According to PET-OMat-S (machine-learned potential), the (010) face of indium(II) selenide (InSe) in Pnnm (11.1 Å slab) has a surface energy of 0.52 J/m².
At the DFT (PBE) level, the (10-10) surface of Mg3Cd3S3Te2Se in P31m (13.0 Å film) shows a surface energy of 0.24 J/m².
According to DFT (PBEsol), a (11-20)-oriented In4NAs3 surface in R3m (10.2 Å slab) (remark: doubtful: it includes the strain energy of another functional's geometry) has a surface energy of 0.36 J/m².
According to DFT (PBE), the (110) face of zircon (ZrSiO4) (7.0 Å slab) (remark: doubtful: it includes the strain energy of another functional's geometry) has a surface energy of 1.09 J/m².
According to DFT (PBEsol), a (101)-oriented CaSrF4 surface in P4/mmm (12.9 Å slab) has a surface energy of 0.38 J/m².
At the DFT (PBE) level, a (100)-oriented WTaO4 surface in Cmmm (3.5 Å slab) shows a surface energy of 1.14 J/m².
According to DFT (PBE), a (001)-oriented NbTa2C3 surface in Immm (19.0 Å slab) has a surface energy of 3.29 J/m².
According to r2SCAN+rVV10, a (001)-oriented epsilon-FeSi-type nickel monosilicide surface (8.9 Å slab) (remark: doubtful: it includes the strain energy of another functional's geometry) has a surface energy of 1.18 J/m².
According to DFT (PBEsol), a (11-20)-oriented ZnMgO2 surface in P3m1 (8.2 Å slab) has a surface energy of 1.25 J/m².
According to DFT (PBE), the (110) surface of AlN in Fm-3m (4.3 Å film) has a surface energy of 3.59 J/m².
At the PET-MAD-S 1.6 (machine-learned potential) level, a (11-20)-oriented ZnCdTe2 surface in P3m1 (6.6 Å slab) shows a surface energy of 0.27 J/m².
According to DFT (PBEsol), the (010) face of hafnium titanate (HfTiO4) in Pc (15.8 Å slab) has a surface energy of 0.78 J/m².
According to rigid-ion Morse (force field), a (110)-oriented SnGeO4 surface in I41md (6.9 Å slab) has a surface energy of 1.96 J/m².
According to r2SCAN meta-GGA, the (100) surface of PtPb4 in P4/nbm (10.0 Å film) (remark: doubtful: it includes the strain energy of another functional's geometry) has a surface energy of 0.54 J/m².
According to vdW-DF-cx, a (110)-oriented RuNi surface in P4/mmm (9.0 Å slab) (remark: doubtful: it includes the strain energy of another functional's geometry) has a surface energy of 3.11 J/m².
According to r2SCAN meta-GGA, a (10-10)-oriented Nb2CN surface in R-3m (3.6 Å slab) (remark: doubtful: it includes the strain energy of another functional's geometry) has a surface energy of 2.42 J/m².
According to WC, the (100) surface of HfO2 in P42/nmc (14.4 Å film) (remark: doubtful: it includes the strain energy of another functional's geometry) has a surface energy of 1.33 J/m².
At the DFT (PBEsol) level, a (110)-oriented rock salt thallous bromide surface in Fm-3m (13.9 Å slab) shows a surface energy of 0.16 J/m².
According to r2SCAN meta-GGA, a (0001)-oriented hexagonal tantalum disilicide surface (6.6 Å slab) (remark: doubtful: it includes the strain energy of another functional's geometry) has a surface energy of 2.48 J/m².
At the WC level, a (001)-oriented CoFe4 surface in C2/m (10.3 Å slab) (remark: doubtful: it includes the strain energy of another functional's geometry) shows a surface energy of 3.92 J/m².
According to DFT (PBEsol), a (11-20)-oriented Al5PAs4 surface in R3m (6.0 Å slab) has a surface energy of 0.89 J/m².
According to MACE-MPA-0+D3(BJ) (machine-learned potential), a (001)-oriented theta-aluminium oxide surface (5.5 Å slab) has a surface energy of 1.23 J/m². In experiments on Al2O3 (phase not stated), the mean surface energy is 0.905 J/m² (face).
According to PW91, the (001) surface of rock-salt PbSe in Fm-3m (12.2 Å film) (remark: doubtful: it includes the strain energy of another functional's geometry) has a surface energy of 0.16 J/m².
At the PET-MAD-S 1.6 (machine-learned potential) level, the (111) face of cesium hexachlorostannate(IV) (Cs2SnCl6) in Fm-3m (17.3 Å slab) shows a surface energy of 0.09 J/m².